## Pt3NiGe2Si2 (Pm)
GGA-PBEsol results
shortest bond length from Ge to its first coordination sphere: 2.421 Å
longest Ge bond length in the first coordination shell: 2.816 Å

## Na4Ti3Cr2O12 (P1)
PBE+U results
volume per atom: 11.4 Å3/atom

## InGa2P2Sb (P3m1), keeping the InGa2As2Sb lattice
GGA-PBE results
avg. NN distance r_NN: 2.567 Å
mean bond length between the P site and its 4 nearest neighbours: 2.560 Å

## NaI3 (I4/mmm)
vdW-DF results
mean magnitude of the group velocity on the Fermi surface: 5.514 10⁵ m/s

## Cu7In3 (C2), uniaxial [010] strain of +1%
PET-OMAD-S (machine-learned potential) results
strain energy: 0.309 meV/atom
uniaxial tensile stress (negative in compression): 0.749 GPa

## HfZrN2 (P4/mmm)
r²SCAN results
θ_D^el: 573.6 K

## SnSe, sheet, +4.5% biaxial strain in its plane
GGA-PBEsol results
electron affinity χ: 3.70 eV

## wolframite-type scandium tantalate (P2/c)
GGA-PBE results
mean bond length between the Sc site and its 6 nearest neighbours: 2.136 Å

## MnSe (R-3m), -2% biaxial strain in the (0001) plane
HSE results
net magnetic moment μ: 0.00 μB per atom

## TaTiS2Se2 (C2/m)
PBE+D3(BJ) results
shortest bond length from Ta to its first coordination sphere: 2.462 Å
longest Ta bond length in the first coordination shell: 2.573 Å

## PbSi4C3Ge2 (I-4m2), keeping the SnSi4C3Ge2 lattice
GGA-PBE results
density of states N(E) averaged over approximately E_F ± 0.2 eV: 0.110 states/eV per atom

## delta-tungsten mononitride, (11-20) plane strained biaxially by -1.5%
CHGNet 0.3.0 (machine-learned potential) results
lowest q = 0 optical phonon frequency ν_opt (minus sign if imaginary): 255.6 cm^-1

## Ni2Al (P-3m1), +3% uniaxial strain along [11-20]
r²SCAN results
volume per atom: 11.3 Å3/atom

## CaCdCl4, two-dimensional structure
GGA-PBEsol results
remark: without LO-TO splitting
highest Γ-point phonon frequency: 279 cm^-1

## Ag2Ni3Sn2 (C2/m), uniaxial [010] strain of -0.75%
PET-OMat-S (machine-learned potential) results
strain energy: 0.205 meV/atom
uniaxial tensile stress (negative in compression): -0.488 GPa

## manganese titanate (R3c)
WC results
net magnetic moment μ: 0.00 μB per atom